First-principles data

B2GP-PLYP-D3(BJ)//ωB97X-D3(BJ) predicts that the gas-phase dipolar dissociation SnCl$_{3}$(NiPr$_{2}$) + e⁻ → SnCl$_{3}$⁻ + NiPr$_{2}$⁺ (rearranged) + e⁻ (remark: not checked against measurements) has a thermochemical threshold energy at 0 K of 3.07 eV. PBE0-D3(BJ)//ωB97X-D3(BJ) gives the gas-phase dissociative electron attachment e⁻ + VH(OEt)3 → V(OEt)3 + H⁻ (remark: not checked against measurements) a thermochemical threshold energy at 0 K of 1.49 eV. ωB97M-V//ωB97X-D3(BJ) gives the gas-phase dissociative ionization e⁻ + Cr(CO)4(PF3) → Cr(CO)3(PF3) + CO⁺ + 2 e⁻ (remark: not checked against measurements) a thermochemical threshold energy at 0 K of 15.82 eV. r2SCAN-D4//ωB97X-D3(BJ) predicts that gas-phase DEA of TiCl$_{3}$(hfac) releasing the hfac⁻ anion and neutral TiCl$_{3}$ (hfac: hexafluoroacetylacetonato) (remark: not checked against measurements) has a thermochemical threshold energy at 0 K of 0.00 eV. B2GP-PLYP-D3(BJ)//ωB97X-D3(BJ) predicts that the gas-phase dissociative electron attachment e⁻ + MgH(NEt2) → Mg(NEt2)⁻ + H (remark: not checked against measurements) has a thermochemical threshold energy at 0 K of 1.95 eV. CCSD(T)//ωB97X-D3(BJ) predicts that the gas-phase dissociative electron attachment e⁻ + NiCp(OH) → NiCp + OH⁻ (remark: not checked against measurements) has a thermochemical threshold energy at 0 K of 2.33 eV. CCSD(T)//ωB97X-D3(BJ) predicts that the gas-phase dissociative electron attachment e⁻ + ReO2Cl3 → ReO2Cl2⁻ + Cl (remark: not checked against measurements; some of this molecule's thresholds have a large triples correction) has a thermochemical threshold energy at 0 K of -0.93 eV. CCSD(T)//ωB97X-D3(BJ) gives the gas-phase dissociative ionization e⁻ + Ir(NMe2)2 → Ir(NMe2)⁺ + NMe2 + 2 e⁻ (remark: not checked against measurements; a ground state's spin is unsure; spin-contaminated) a thermochemical threshold energy at 0 K of 10.80 eV. B2GP-PLYP-D3(BJ)//ωB97X-D3(BJ) predicts that the gas-phase dissociative ionization e⁻ + Hf(EtCp)(NMe2)2 → Hf(EtCp)(NMe2) + NMe2⁺ (rearranged) + 2 e⁻ (remark: not checked against measurements) has a thermochemical threshold energy at 0 K of 9.85 eV. ωB97M-V//ωB97X-D3(BJ) predicts that the gas-phase dissociative ionization e⁻ + TeH(hmds) → TeH⁺ + hmds + 2 e⁻ (hmds: bis(trimethylsilyl)amido) (remark: not checked against measurements) has a thermochemical threshold energy at 0 K of 11.34 eV. ωB97M-V//ωB97X-D3(BJ) gives the NbCl$_{4}$(py)⁺ + Cl + 2 e⁻ channel of gas-phase electron-impact ionization of NbCl$_{5}$(py) (py: pyridine) (remark: not checked against measurements) a thermochemical threshold energy at 0 K of 10.03 eV. r2SCAN-D4//ωB97X-D3(BJ) predicts that the gas-phase dissociative ionization e⁻ + PtHMe(cod) → PtH(cod) + CH3⁺ + 2 e⁻ (cod: 1,5-cyclooctadiene) (remark: not checked against measurements) has a thermochemical threshold energy at 0 K of 13.06 eV. CCSD(T)//ωB97X-D3(BJ) gives the gas-phase dissociative ionization e⁻ + MgCp(SMe) → MgCp⁺ + SMe + 2 e⁻ (remark: not checked against measurements) a thermochemical threshold energy at 0 K of 9.86 eV. CCSD(T)//ωB97X-D3(BJ) predicts that the gas-phase DI process e⁻ + FeBr$_{2}$(CO)$_{2}$ → 2e⁻ + FeBr$_{2}$(CO)⁺ + CO (remark: not checked against measurements) has a thermochemical threshold energy at 0 K of 9.72 eV. PBE0-D3(BJ)//ωB97X-D3(BJ) gives the gas-phase ion-pair formation e⁻ + SiF3(iPr-amd) → SiF2(iPr-amd)⁺ + F⁻ + e⁻ (iPr-amd: N,N'-diisopropylacetamidinato) (remark: not checked against measurements) a thermochemical threshold energy at 0 K of 8.04 eV. B2GP-PLYP-D3(BJ)//ωB97X-D3(BJ) gives the gas-phase dissociative ionization e⁻ + Y(OEt)3 → Y(OEt)2 + OEt⁺ (rearranged) + 2 e⁻ (remark: not checked against measurements) a thermochemical threshold energy at 0 K of 11.00 eV.